First-principles data

ZnMn$_2$O$_4$ (I4$_1$/amd) by r2SCAN+U => shear modulus 64 GPa, Young's modulus 169 GPa
Mn2VO5 (C2/m) by r2SCAN+U => calculated band gap 0.52 eV
Th$_5$CSb$_3$ (P6$_3$/mcm) by DFT (r2SCAN) => density 10.50 g/cm³, energy above competing phases -71 meV/atom, cohesive energy 5.91 eV/atom, states at Fermi level 0.56 per eV per atom
BiMnS$_2$Cl (Pnma) by DFT (r2SCAN) (remark: without scattering by spins) => lattice thermal conductivity along a at 300 K by the Boltzmann equation in r2SCAN 1.20 W/(m K), lattice thermal conductivity along b at 300 K by the Boltzmann equation in r2SCAN 2.03 W/(m K), lattice thermal conductivity along c at 300 K by the Boltzmann equation in r2SCAN 0.92 W/(m K), mean lattice thermal conductivity with one isotope of each element at 300 K by the Boltzmann equation in r2SCAN 1.39 W/(m K), lattice thermal conductivity in its best direction at 300 K by the Boltzmann equation in r2SCAN 2.03 W/(m K)
Y$_2$O$_2$Se (P$\bar{3}$m1) by hybrid DFT (HSE06) => net magnetic moment 0.00 μB per atom
Ba2BiInSe5 (Cmc21) by HSE06 with spin-orbit coupling where it matters, at 300 K => density-of-states mass of the electrons in HSE06 0.94 mₑ
NaLiZnS$_2$ (P3m1) by DFT (r2SCAN) => electronic permittivity by r2SCAN 4.37
Ba$_2$Sr$_2$As$_2$O (I4/mmm) by r2SCAN+rVV10 => volume 29.3 Å³ per atom
ZnBeO$_2$ (Pna2$_1$) by r2SCANh (remark: without LO-TO splitting) => highest zone-center phonon frequency 827 cm⁻¹
Ta$_4$N$_5$ (I4/m) by linear response in r2SCAN => electron-phonon coupling λ 1.46
SrAg$_2$Se$_2$ (P$\bar{3}$m1) by r2SCAN+rVV10 => net magnetic moment 0.00 μB per atom
Cu2Sb-type MnAlGe (P4/nmm) by r2SCAN, for the best-conducting or the mean polarisation (remark: above a zero of ε1 at 0.68 eV that is too damped to count) => energy of the lowest plasmon for the best-conducting or the mean polarisation 17.87 eV